MACE-MPA-0 (machine-learned potential) gives As$_{2}$In$_{4}$PSb in Pm ((001) biaxial strain, ε = -1.5%) a strain energy E$_{s}$ of 4.211 meV per atom and a direction-averaged in-plane stress σ$_{ip}$ (positive for tension) of -1.500 GPa. PET-OMat-S (machine-learned potential) gives C$_{2}$GeSn$_{3}$ in P6$_{3}$mc (-2.25% biaxial strain parallel to (0001), zero out-of-plane strain) a strain energy E$_{s}$ of 10.06 meV per atom and a direction-averaged in-plane stress σ$_{ip}$ (positive for tension) of -3.595 GPa. PBE predicts that In4AsN3 in P-43m (+0.75% uniaxial strain along [111]) has a strain energy E$_{s}$ of 0.297 meV per atom and a uniaxial stress (tension positive) of 0.883 GPa. MACE-MPA-0 (machine-learned potential) gives Mn3GaN in P4/mmm (-1.5% biaxial strain in the (001) plane) (remark: not the ground state) a strain energy E$_{s}$ of 4.326 meV per atom and a direction-averaged in-plane stress σ$_{ip}$ (positive for tension) of -4.569 GPa. MACE-MPA-0 (machine-learned potential) predicts that α-GaHO$_{2}$ (-0.75% [010] uniaxial strain) has a strain energy E$_{s}$ of 0.355 meV per atom and a uniaxial stress (tension positive) of -1.786 GPa. revTPSS gives O$_{4}$SiSn in Cmmm ((010) biaxial strain, ε = -1.2%) a strain energy E$_{s}$ of 7.778 meV per atom and a direction-averaged in-plane stress σ$_{ip}$ (positive for tension) of -9.309 GPa. GFN1-xTB (tight binding) predicts that Mo$_{2}$S$_{5}$Se$_{3}$W$_{2}$ in P3m1 ((0001) biaxial strain, ε = +1.5%) (remark: doubtful: it relaxed to a cell whose proportions differ from the given one's by over 8%) has a strain energy E$_{s}$ of 4.822 meV per atom and a direction-averaged in-plane stress σ$_{ip}$ (positive for tension) of 2.774 GPa. SevenNet-0 (machine-learned potential) gives wurtzite GaP in P63mc (+1.6% biaxial strain in the (10-10) plane, other dimensions held) a strain energy E$_{s}$ of 5.474 meV per atom and a direction-averaged in-plane stress σ$_{ip}$ (positive for tension) of 2.554 GPa. PET-OMAD-S (machine-learned potential) gives a freestanding sheet of MoS$_{3}$SeW (uniaxial strain of +1.6% in the sheet plane, transverse to the shortest primitive vector) a strain energy E$_{s}$ of 2.708 meV per atom and a uniaxial membrane stress (negative in compression) of 1.850 N/m. PET-OMat-S (machine-learned potential) predicts that chromia in R-3c (+1.2% [11-20]/[1-100] shear strain) has a strain energy E$_{s}$ of 0.458 meV per atom and a tangential stress of 1.208 GPa. PBE gives NiWNb2Mo4 in P4/mmm (+0.5% biaxial strain in the (001) plane) (remark: doubtful) a strain energy E$_{s}$ of 0.984 meV per atom. MACE-MPA-0 (machine-learned potential) predicts that MoW in Pmmm ((100) biaxial strain, ε = -4.5%) has a strain energy E$_{s}$ of 132.7 meV per atom and a direction-averaged in-plane stress σ$_{ip}$ (positive for tension) of -29.72 GPa. optB88-vdW gives γ-triphosphorus pentanitride (-1.2% [001] uniaxial strain) a strain energy E$_{s}$ of 0.757 meV per atom and a uniaxial stress (tension positive) of -2.214 GPa. PET-OMAD-S (machine-learned potential) gives MnP-type nickel germanide (+1.6% biaxial strain parallel to (001), zero out-of-plane strain) a strain energy E$_{s}$ of 7.062 meV per atom and a direction-averaged in-plane stress σ$_{ip}$ (positive for tension) of 5.180 GPa. SevenNet-0 (machine-learned potential) gives BGaP$_{2}$ in P3m1 ((0001) biaxial strain, ε = +2%) a strain energy E$_{s}$ of 6.850 meV per atom and a direction-averaged in-plane stress σ$_{ip}$ (positive for tension) of 3.477 GPa. PET-OMat-S (machine-learned potential) predicts that CdZn3S3Se in P3m1 (+3% biaxial strain in the (0001) plane) has a strain energy E$_{s}$ of 14.08 meV per atom and a direction-averaged in-plane stress σ$_{ip}$ (positive for tension) of 3.189 GPa. MACE-MPA-0 (machine-learned potential) gives silica in Pna2$_{1}$ (-0.8% [001] uniaxial strain) a strain energy E$_{s}$ of 0.194 meV per atom and a uniaxial stress (tension positive) of -0.498 GPa. PET-OMat-S (machine-learned potential) gives Li$_{3}$NbO$_{8}$V$_{3}$ in C2/m ((001) biaxial strain, ε = -3%) a strain energy E$_{s}$ of 15.19 meV per atom and a direction-averaged in-plane stress σ$_{ip}$ (positive for tension) of -7.766 GPa. PBEsol predicts that GeSiN2O in P21 (+2.25% biaxial strain in the (100) plane, other dimensions held) (remark: doubtful: it includes the strain energy of another functional's geometry) has a strain energy E$_{s}$ of 14.06 meV per atom. PBE gives tetramanganese nitride in Pm-3m (+2.4% biaxial strain parallel to (111), zero out-of-plane strain) (remark: doubtful: it includes the strain energy of another functional's geometry) a strain energy E$_{s}$ of -15.69 meV per atom. PBE gives GaInN$_{2}$ in Pmn2$_{1}$ ((001) biaxial strain, ε = +2%) a strain energy E$_{s}$ of 9.744 meV per atom and a direction-averaged in-plane stress σ$_{ip}$ (positive for tension) of 5.626 GPa. PET-OMat-S (machine-learned potential) gives Cu2Cd3P10 in R3m (-0.5% uniaxial strain along [1-100]) a strain energy E$_{s}$ of 0.148 meV per atom and a uniaxial stress (tension positive) of -0.527 GPa. revPBE gives AuCu$_{2}$ in P-3m1 (-3% [0001] uniaxial strain) (remark: doubtful) a strain energy E$_{s}$ of 6.243 meV per atom. EAM (force field) predicts that CuW in R-3m ((0001) biaxial strain, ε = -2.25%) has a strain energy E$_{s}$ of 16.20 meV per atom and a direction-averaged in-plane stress σ$_{ip}$ (positive for tension) of -7.890 GPa. PET-OMat-S (machine-learned potential) predicts that GaIn$_{2}$P$_{3}$ in P3m1 (-0.75% [0001] uniaxial strain) has a strain energy E$_{s}$ of 0.542 meV per atom and a uniaxial stress (tension positive) of -0.904 GPa. PBE gives a sheet of Bi2Sb2Te3Se3 (-1.6% biaxial strain in its plane) a strain energy E$_{s}$ of 3.973 meV per atom and an average in-plane stress σ$_{2D}$ (+ tensile, − compressive) of -1.215 N/m. GFN1-xTB (tight binding) gives indium phosphide ((001) biaxial strain, ε = -2%) a strain energy E$_{s}$ of 5.297 meV per atom and a direction-averaged in-plane stress σ$_{ip}$ (positive for tension) of -1.621 GPa. PBE predicts that In4SbAs3 in P3m1 (+1.6% biaxial strain in the (0001) plane, other dimensions held) has a strain energy E$_{s}$ of 5.144 meV per atom and a direction-averaged in-plane stress σ$_{ip}$ (positive for tension) of 1.568 GPa. PET-OMAD-S (machine-learned potential) predicts that beryllium in P6$_{3}$/mmc ((0001) biaxial strain, ε = +1.6%) has a strain energy E$_{s}$ of 3.459 meV per atom and a direction-averaged in-plane stress σ$_{ip}$ (positive for tension) of 4.332 GPa. PET-OMat-S (machine-learned potential) predicts that HfO$_{6}$SnSr$_{2}$ in I4/m ((001) biaxial strain, ε = +3%) has a strain energy E$_{s}$ of 19.94 meV per atom and a direction-averaged in-plane stress σ$_{ip}$ (positive for tension) of 7.357 GPa. MACE-MPA-0 (machine-learned potential) predicts that manganese selenide in P6$_{3}$/mmc ((11-20) biaxial strain, ε = +1.2%) (remark: not the ground state) has a strain energy E$_{s}$ of 1.707 meV per atom and a direction-averaged in-plane stress σ$_{ip}$ (positive for tension) of 1.128 GPa. PET-OMAD-S (machine-learned potential) predicts that As$_{7}$Ga$_{5}$In$_{2}$ in R3m ((0001) biaxial strain, ε = -1%) has a strain energy E$_{s}$ of 2.104 meV per atom and a direction-averaged in-plane stress σ$_{ip}$ (positive for tension) of -1.359 GPa.